Simulation summary

Within HSE06+D3, YCu3Se3 (Pnma) is found to have a magnetic moment per atom of 0.00 μB per atom.

PdZrTe (P4/nmm) was studied in r2SCAN, where its magnetic moment per atom equals 0.00 μB per atom.

Ta3In (Pm-3n) was studied in r2SCAN, where its magnetic moment per atom equals 0.00 μB per atom.

Within r2SCAN, BiBeO(PO4) (P21/c) is found to have a magnetic moment per atom of 0.00 μB per atom.

Within r2SCAN, Pt5SnSb (P4/mmm) is found to have a magnetic moment per atom of 0.00 μB per atom.

Within r2SCAN, NdCuO3 (C2/m) (remark: 4f moments left out) is found to have a magnetic moment per atom of 0.00 μB per atom.

Cu2Nb3O10 (P21/c) was studied in r2SCAN, where its magnetic moment per atom equals 0.20 μB per atom.

Co4Ge3As (R3) was studied in r2SCAN (remark: the magnetic order is undecided), where its magnetic moment per atom equals 0.08 μB per atom.

Ta (P4132) was studied in r2SCAN, where its magnetic moment per atom equals 0.00 μB per atom.

Within r2SCAN, Ti5Os4 (P-3m1) is found to have a magnetic moment per atom of 0.00 μB per atom.

Ti2TaC3 (P4/nmm) was studied in r2SCAN, where its magnetic moment per atom equals 0.00 μB per atom.

Pd29Se4 (P-42m) was studied in r2SCAN (remark: the magnetic order is undecided), where its magnetic moment per atom equals 0.22 μB per atom.

Within r2SCAN, Ag2TaNbO6 (C2/m) is found to have a magnetic moment per atom of 0.00 μB per atom.

Within r2SCAN, LaAgBiSb3O11 (P23) is found to have a magnetic moment per atom of 0.00 μB per atom.

Within r2SCAN+rVV10, Mg3Zn12GeF32 (Cmmm) is found to have a magnetic moment per atom of 0.00 μB per atom.

V4Au2C3 (R-3m) was studied in r2SCAN, where its magnetic moment per atom equals 0.00 μB per atom.

Ag3TiCl6 (P-31c) was studied in r2SCAN, where its magnetic moment per atom equals 0.00 μB per atom.

Within r2SCAN+rVV10, TbYAs2 (P4/mmm) (remark: 4f moments left out) is found to have a magnetic moment per atom of 0.00 μB per atom.

Within r2SCAN, NaHf3N4 (R-3m) is found to have a magnetic moment per atom of 0.00 μB per atom.

Pm2Ti2O7 (P21) was studied in r2SCAN (remark: 4f moments left out), where its magnetic moment per atom equals 0.00 μB per atom.

Within r2SCAN, Mg3Cu3Ga8 (Immm) is found to have a magnetic moment per atom of 0.00 μB per atom.

Li3Mg22TiGe13 (R3) was studied in r2SCAN, where its magnetic moment per atom equals 0.00 μB per atom.

Within r2SCAN+rVV10, Ga2GeS (I-42d) is found to have a magnetic moment per atom of 0.00 μB per atom.

Sr2BiTaO6 (P21/c) was studied in r2SCAN+rVV10, where its magnetic moment per atom equals 0.00 μB per atom.